We ran r²SCAN+rVV10//rev-vdW-DF2 on the reaction Cu(dmap)* → Cu(CH3N(CH3)CH2CH(CH2)O)* + H* on Al-terminated θ-CuAl2(001) (dmap: 1-dimethylamino-2-propoxide) (remark: this method puts whole depositions too far uphill) and found that its reaction energy with each species adsorbed separately is 0.29 eV.
We ran B2GP-PLYP-D3(BJ)//ωB97X-D3(BJ) on gaseous YHEt2 (name: diethylhydridoyttrium) (remark: not checked against measurements) and found that its vertical IP is 8.00 eV, its adiabatic ionization potential with rearrangement of the cation is 7.23 eV, its adiabatic EA (anion rearranges during geometry optimization) is 0.53 eV and its VDE of the rearranged anion is 0.86 eV.
We ran optB88-vdW//rev-vdW-DF2 on the reaction RuCl4* + B* → RuCl3* + BCl* on Ru(0001) (remark: the same calculation in rev-vdW-DF2 missed its lab check; the saddle is only one stage's, and another may be higher; DFT didn't follow the whole path) and found that its energy barrier measured from the isolated adsorbed reactants is 0.64 eV.
When the aqueous conversion of [ScF2(H2O)4]⁺ (octahedral, singlet) to [ScF2(H2O)6]⁺ (dodecahedral, singlet) (balanced by liquid water) is calculated with LC-ωPBE-D3(BJ)/SMD//B3LYP-D4 with no outer waters (remark: not checked against measurements), the standard Gibbs energy change at 25 °C is 47.0 kJ mol⁻¹.